DFT results

r2SCAN+rVV10 run on isolated slab with 6 metal-atom layers built from bulk antipolar Pbca ZrO2 in the (010) orientation, indexing cell 10.1 Å × 5.3 Å × 5.1 Å, H2O uptake of 2 per 51 Å² per side (remark: not checked against measurements; rough) finished: energy of a triplet state above the singlet = 4.4 eV